{"compound": "CrFeSi2", "space_group": "Fm-3m", "method": "r2SCAN meta-GGA", "DOS within ~0.2 eV of E_F [states/eV per atom]": 0.964, "average Fermi velocity [10⁵ m/s]": 2.066, "degree of spin polarisation around E_F [%]": -86.39, "largest single-site spin moment (m_max) [Bohr magnetons]": 1.391}
{"compound": "Nb5Ni2", "space_group": "I4/mmm, tetragonal", "method": "DFT (PBEsol)", "DOS within ~0.2 eV of E_F [states/eV per atom]": 1.019, "elastic constant C11 [GPa]": 248.3, "elastic constant C12 [GPa]": 187.2, "elastic constant C13 [GPa]": 145.8, "elastic constant C33 [GPa]": 294.4, "elastic constant C44 [GPa]": 40.15}
{"compound": "C2CoHf", "space_group": "P4/nmm, tetragonal", "method": "WC", "DOS within ~0.2 eV of E_F [states/eV per atom]": 0.453}
{"compound": "GaNi2V", "space_group": "P21/m, monoclinic", "method": "r2SCAN meta-GGA", "DOS within ~0.2 eV of E_F [states/eV per atom]": 0.696}